SC16 gallium arsenide(111) by r2SCAN meta-GGA → E_surf 0.65 J/m2 [lab value: GaAs (zinc-blende, F-43m): surface energy = 0.86 J/m² ((110) face)]
As2Mn(110) in Pnnm, no. 58 by r2SCAN meta-GGA → E_surf 0.99 J/m2